{"formula": "Nb2WVO8", "sg": "#35", "xc": "SevenNet-l3i5 (machine-learned potential)", "remark": "not the ground state; doubtful: it relaxed to a cell whose proportions differ from the given one's by over 8%; without LO-TO splitting", "maximum zone-center phonon frequency (no LO-TO splitting) [cm-1]": 748}
{"formula": "Pd2GeSi", "sg": "#31", "xc": "PET-OMat-S (machine-learned potential)", "remark": "without LO-TO splitting", "maximum zone-center phonon frequency (no LO-TO splitting) [cm-1]": 348}
{"formula": "InGaSeTe", "sg": "#156", "xc": "DFT (LDA)", "remark": "without LO-TO splitting", "maximum zone-center phonon frequency (no LO-TO splitting) [cm-1]": 258}
{"formula": "InBP2", "sg": "#160", "xc": "MACE-MPA-0 (machine-learned potential)", "remark": "without LO-TO splitting", "maximum zone-center phonon frequency (no LO-TO splitting) [cm-1]": 596}